r²SCAN+rVV10 run on cubic sodium fluoride (100) on a tetragonal barium titanate (100) substrate finished: work of separation = 0.697 J m⁻², d_min (film–substrate) = 2.10 Å, interfacial dipole = -1.44 eV
r²SCAN with hybrid band edges run on a-BScO3 on a gallium nitride substrate (remark: a learned potential made the glass) finished: valence band offset (VBO, barrier for holes) = 1.29 eV
r²SCAN+rVV10 with HSE06 band edges run on film of cubic vanadium (100) on 4H silicon carbide (10-10) (remark: this method failed a lab check: a barrier's change between two metals on one substrate) finished: ΦBn = 1.51 eV, ΦBp = 1.63 eV
HSE06 with spin–orbit coupling run on InxGa1−xAs (x = 0.75)/In0.3125Al0.6875As0.625Sb0.375 heterojunction on In0.25Al0.75As(001) finished: conduction band step from In0.75Ga0.25As to In0.3125Al0.6875As0.625Sb0.375 = 0.963 eV, valence band step from In0.3125Al0.6875As0.625Sb0.375 to In0.75Ga0.25As = -0.114 eV, calculated Eg(In0.75Ga0.25As) = 0.468 eV, calculated Eg(In0.3125Al0.6875As0.625Sb0.375) = 1.32 eV